Computed values

PBEsol gives ordered Ge0.5Si2.5N4 [Pm] an electron effective mass m* of 0.50 m_0. PBEsol gives InAl2Sb3 [Cm] an electron effective mass m* of 0.14 m_0. PBEsol predicts that ordered PbS0.5Te0.5 [Pm] has an electron effective mass m* of 0.54 m_0. r2SCAN predicts that ordered Ca0.5Ba0.5TiO3 [P4mm] (remark: doubtful) has an electron effective mass m* of 0.65 m_0. PBEsol+D3(BJ) predicts that gamma-P3N5 [Imm2] (+2.4% equibiaxial strain in (001), other strain components zero) has an electron effective mass m* of 0.74 m_0. PBE gives TlNbC2 [P63mc] (remark: doubtful: the gap is so narrow that the bands may be inverted) an electron effective mass m* of 0.17 m_0. PBEsol predicts that β-Ge3N4 [P63/m] (-0.5% isotropic strain within the (0001) plane) has an electron effective mass m* of 0.25 m_0. WC predicts that Al4PAs3 [Pmm2] has an electron effective mass m* of 0.30 m_0. RPBE gives ordered Ge0.5Si0.5O2 [C2221] an electron effective mass m* of 0.62 m_0. PBE predicts that ScZnAlO4 [R3m] (+0.75% biaxial strain in the (0001) plane) has an electron effective mass m* of 0.41 m_0. revPBE+D3(BJ) predicts that Cu2PbO2 [C2/c] (-2.25% equibiaxial strain in (001), other strain components zero) has an electron effective mass m* of 0.39 m_0. PBE+D3 gives Sn3SSe5 [R3] (-0.75% isotropic strain within the (0001) plane) an electron effective mass m* of 0.33 m_0. optB88-vdW gives Mo4S3Te5 [Cm] (-1.2% uniaxial strain along [010]) an electron effective mass m* of 0.67 m_0. r2SCAN predicts that ordered ZnS0.4Te0.6 [R3m] (-2.25% [1-100] uniaxial strain) has an electron effective mass m* of 0.17 m_0. PBE gives ordered In0.5Ga0.5P0.5As0.5 [Pmn21] (-1% isotropic strain within the (001) plane) an electron effective mass m* of 0.03 m_0. PBEsol predicts that SnWO5 [Pm] (+1.5% shear, axes [001] and [010]) (remark: doubtful: the cells may differ in a second way, such as a distortion that only some of them made, so their differences needn't come from the stated change) has an electron effective mass m* of 0.53 m_0.